Calculated properties

[r2SCAN+rVV10] MnGeS₄ [No. 12] (remark: without LO-TO splitting): highest Γ-point phonon frequency = 386 cm-1
[r2SCAN with spin–orbit coupling] Mg₂Ir₅AlB₂ [No. 127], free carriers (electrons) (remark: The undoped crystal's own electrons and holes change the coefficient by 10 μV/K or more up to 10²¹ per cm³ at 300 K, up to 10²¹ at 600 K and up to 10²¹ at 900 K, and the second set's often at heavier doping and lower temperature too. Those values, of which some even have their sign reversed, hang on the overlap, and on giving electrons and holes the same relaxation time. r2SCAN can close a real gap): Seebeck coefficient S at T = 300 K and doping concentration 1e+18 cm⁻³ = 7 uV/K, Seebeck coefficient S at T = 300 K and doping concentration 1e+19 cm⁻³ = 7 uV/K, Seebeck coefficient S at T = 300 K and doping concentration 1e+20 cm⁻³ = 7 uV/K, Seebeck coefficient S at T = 300 K and doping concentration 1e+21 cm⁻³ = 5 uV/K